Crystal	System	Functional	Remark	Metastable transition level (+5/+4) above Ev [eV]
monoclinic HfO₂	C–Y complex (C_O–Y_Hf)	r2SCAN	C_O–Y_Hf(+5) has rearranged away from the named sites; C_O–Y_Hf(+5) may not be converged	2.02